Computed values

Compound; Symmetry; System; Functional; Result; expt.
chalcopyrite copper aluminum disulfide; -; -; r²SCAN; "vertical energy gap from the conduction band edge to the next band up 0.02 eV; minimum splitting between the top two valence bands near the VBM 0.09 eV; hole effective mass in the lightest direction 1.14 mₑ; m_h* along the heaviest direction 1.85 mₑ; splitting between the spin-up and spin-down valence band maxima 0.00 eV; splitting between the top two valence bands at the VBM 0.17 eV"; hole mass 1.1 m_e (single crystal, heavy holes, topmost valence band V1, from exciton translation mass 1.0-1.3, exciton reflectivity analysis)
WNi12Ga3; P4/mmm, #123; -; r²SCAN; formation energy E_f of the most favorable swap defect between two different elements -0.56 eV; -
ScSbO4; Cmmm, #65; -; HSE; average volume per atom 11.8 Å³/atom; -
Zr2VAl3; R-3m; (11-20) surface; GGA-PBEsol; E_surf 2.00 J/m^2; -